Simulation summary

When AuY<sub>7</sub>O<sub>12</sub> (P1) (middle pair) is calculated with PBE0 (remark: doubtful: it includes the strain energy of another functional's geometry), the pairwise interaction energy ΔE<sub>int</sub> (positive = repulsive) is -1.773 eV.

When Ga<sub>3</sub>Pt<sub>2</sub>Rh<sub>10</sub>La<sub>6</sub>As<sub>9</sub> (P2) (far pair) is calculated with DFT (PBEsol) (remark: doubtful: the cells may differ in a second way, such as a distortion that only some of them made, so their differences needn't come from the stated change), the pairwise interaction energy ΔE<sub>int</sub> (positive = repulsive) is -0.457 eV.

We ran DFT (r2SCAN) on GaZn<sub>7</sub>Ag<sub>4</sub>Mg<sub>4</sub> (C2) (far pair) (remark: doubtful: the cell, or its vacuum, may be too small for this result) and found that its pairwise interaction energy ΔE<sub>int</sub> (positive = repulsive) is 0.028 eV.

When Ca2Mg25Sc18Ru9 (Cm) (close pair) is calculated with optPBE-vdW (remark: doubtful: it includes the strain energy of another functional's geometry), the pairwise interaction energy ΔE<sub>int</sub> (positive = repulsive) is 0.324 eV.

When MgIn<sub>8</sub>Se<sub>7</sub> (P3m1) (far pair) is calculated with MACE-MPA-0 (machine-learned potential) (remark: doubtful: it includes the strain energy of another functional's geometry), the pairwise interaction energy ΔE<sub>int</sub> (positive = repulsive) is -0.712 eV.

We ran DFT-LDA on BiSc<sub>7</sub>Te<sub>2</sub>Se<sub>2</sub> (P1) (middle pair) (remark: doubtful: it includes the strain energy of another functional's geometry) and found that its pairwise interaction energy ΔE<sub>int</sub> (positive = repulsive) is -1.686 eV.

When Sn<sub>2</sub>In<sub>22</sub>Pd<sub>3</sub>Y<sub>6</sub> (P2) (far pair) is calculated with PET-MAD-S 1.6 (machine-learned potential), the pairwise interaction energy ΔE<sub>int</sub> (positive = repulsive) is 0.246 eV.

When Ta<sub>4</sub>Ca<sub>4</sub>SO<sub>13</sub> (P1) (close pair) is calculated with sX-LDA (remark: doubtful: it includes the strain energy of another functional's geometry), the pairwise interaction energy ΔE<sub>int</sub> (positive = repulsive) is -0.635 eV.